Computed values

Tc2OBr4Cl2 (space group C2/m) was studied in r²SCAN+rVV10, where its magnetic moment equals 0.00 μB/atom. the sodium barium yttrium fluoride NaBaYF₆ (space group P6̄, hexagonal) was studied in DFT-HSE06, where its theoretical least direct gap equals 9.19 eV. Within r²SCAN+rVV10, BaBe3Te4 (space group Ama2) is found to have a formation energy of -0.79 eV/atom. the cadmium palladium telluride CdPd₂Te₃ (space group P3̄m1, trigonal) was studied in r²SCAN+rVV10, where its bulk modulus equals 60 GPa. Within r²SCAN+rVV10, K₄H₇B (space group R3m, rhombohedral) is found to have a volume of 17.3 Å³/atom. Within DFT-r2SCAN, MnAg9O2 (space group P-3m1) is found to have a density of 9.40 g/cm³, an energy above competing phases of 26 meV/atom, a cohesive energy of 3.37 eV/atom and a states at Fermi level of 0.30 per eV per atom. Within DFT-HSE06, the indium tantalum fluoride InTaF₆ (space group Fm3̄m, cubic) is found to have a volume of 26.7 Å³/atom. the rubidium sodium gallium arsenide Rb₂NaGaAs₂ (space group Pmma, orthorhombic) was studied in rev-vdW-DF2, where its theoretical band gap equals 0.00 eV.